First-principles data

Calculations on Mo3Sn/ZrO2 with r2SCAN with HSE06 band edges (remark: a learned potential made the glass; doubtful) yield a barrier height Φ_Bp of 3.74 eV.
Calculations on Hf3Sc/ZrO2 with r2SCAN with HSE06 band edges (remark: a learned potential made the glass; doubtful) yield a barrier height Φ_Bp of 4.27 eV.
Calculations on the Al2Ti2O7–GaN interface with r2SCAN with hybrid band edges (remark: a learned potential made the glass) yield a hole injection barrier of 1.24 eV.
Calculations on Hf3Pt/Al2O3 with r2SCAN with HSE06 band edges (remark: a learned potential made the glass; doubtful) yield a barrier height Φ_Bp of 4.57 eV.
With r2SCAN with hybrid band edges, we obtain for amorphous Nd0.6Sc0.4O1.5 on 4H-SiC (remark: a learned potential made the glass; 4f levels left out) a hole injection barrier of 2.09 eV.
Calculations on V3Ba on amorphous HfO2 with r2SCAN with HSE06 band edges (remark: a learned potential made the glass; doubtful) yield a barrier height Φ_Bp of 4.50 eV.
Calculations on a cubic CoSi2(111) contact to rhombohedral Bi2GeTe4(0001) with r2SCAN+rVV10 with HSE06 band edges (remark: this method failed a lab check: a barrier's change between two metals on one substrate) yield a barrier height Φ_Bp of 0.726 eV.
With r2SCAN+rVV10 with HSE06 band edges, we obtain for a Ni(111) contact to 1L-BiOCl (remark: this method failed a lab check: a barrier's change between two contacts, against spectra) a barrier height Φ_Bp of 3.85 eV.